Computed values

Ru(cymene)(chd)-dosed a-SiO2, 4.1 OH/nm², i.e. O-H* + Ru(cymene)(chd) → O-Ru(cymene)(chd·H)*, reaction Ru(cymene)(chd·H)* + H2 → RuH(cymene)(chd·H)* + H* (with that H on an atom that held the fragment), 1.45 nm² supercell; r²SCAN+rVV10 (remark: a product has no bond to the surface, and might desorb; one patch of a glass that a learned potential made; other bonds change too; the precursor's own reaction is doubtful; the slab has a lower form); interatomic distance across the newly formed H–O bond in the relaxed product 0.99 Å; interatomic distance across the newly formed Ru–H bond in the relaxed product 1.62 Å